First-principles data

crystal & case & method & remark & result \\
\hline
Ga-Zn-O in the amorphous phase (Ga:Zn at. ratio 1:5) & Zn atom (bonded to 3 O and 1 H; to 4 O without the defect; 1.92 Å from the defect) at an O vacancy holding two H (charge 0; as two H on metals; the missing O was bonded to 4 Zn; nearest metals Zn at 1.6 Å, Zn at 2.1 Å, Zn at 2.1 Å, Zn at 2.7 Å and Zn at 3.5 Å) & LAK on r2SCAN geometries & such values missed their lab check; a learned potential made the glass; includes a lasting rearrangement of the glass & quadrupole coupling C_Q of ⁶⁷Zn 21.4 MHz \\
SiH2CH3 adsorbed on Si-terminated IrSi(011) (axes b < a < c) precovered with 4.4 PF3 per nm² & 1.57 nm² cell & rev-vdW-DF2 & - & shortest bond from adsorbate Si to surface Ir 2.33 Å; shortest bond from adsorbate Si to surface Si 2.65 Å; shortest bond from adsorbate H to surface Si 1.65 Å; longest C-H bond length within the adsorbate 1.10 Å; C-Si bond length within the adsorbate 1.87 Å; longest Si-H bond length within the adsorbate 1.71 Å \\